Simulation summary

Compound	Symmetry	Case	Theory	Remark	Result
(100)-oriented Mg₂Pd₂In₃ surface	C2/m, No. 12	9.1 Å thick film	r²SCAN+SOC	doubtful: it includes the strain energy of another functional's geometry	E_surf 0.9 J/m2
fluorite-type platinum dialuminide	Fm3̄m, No. 225	Pd-for-Al substitution, 1 of 16 replaced	HSE	doubtful	substitution energy E_sub 1.0 eV
ordered Hf₀.₂₅Zr₀.₇₅P	P3m1, No. 156	neutral Zr vacancy defect (site 3 of 3), 32-atom cell, chemical potentials of the pure elements	r²SCAN	-	E_form 4.0 eV
zincblende lithium chloride	-	neutral Li vacancy defect, 54-atom cell, Cl-rich growth conditions	r²SCAN+D3(BJ)	-	E_form 1.4 eV
PbTe₃	P4/nmm, No. 129	-	r²SCAN-L	-	electronic DOS in a window of about ±0.4 eV centered on the Fermi energy 0.515 states/eV per atom
Zn5SSe2Te2	I-4m2	(100) surface, 6.1 Å film	HSE	-	IP 5.7 eV
Sc4As2SeS	P2/m	neutral As vacancy (site 1 of 2), 32-atom cell, from the pure elements	BEEF-vdW	doubtful: it includes the strain energy of another functional's geometry	E_form 3.3 eV
orthorhombic platinum silicide	Pnma, No. 62	Cu-for-Pt substitution, 1 of 16 replaced	vdW-DF2	-	electronic DOS in a window of about ±0.4 eV centered on the Fermi energy 0.262 states/eV per atom
Cs2AgBiBr6	I4/mmm	Te substituting for Br, 1 in 18	r²SCAN	-	length of lattice vector a 8.042 Å; c-axis lattice parameter 11.44 Å; ⟨d⟩ from the doped site to its 2 NNs 2.872 Å; relative change in volume per atom 1.496 %
tin(IV) sulfide (SnS₂)	R3̄m, No. 166	Be-for-Sn substitution (site 2 of 2), 1 of 12 replaced	r²SCAN+D3(BJ)	-	length of lattice vector a 3.663 Å; c-axis lattice parameter 53.47 Å; relative change in volume per atom -0.243 %
TiPd₃	I4/mmm, No. 139	-	r²SCAN	-	length of lattice vector a 3.906 Å; c-axis lattice parameter 7.783 Å; crystallographic density D_x 10.27 g cm⁻³; average nearest-neighbor distance 2.757 Å; minimum interatomic distance 2.757 Å
TaVO₅	Pnma, No. 62	-	GGA-PBEsol	-	calculated max. energy gap near E_F 2.099 eV; calculated HOMO-LUMO energy gap ΔE_HL 2.099 eV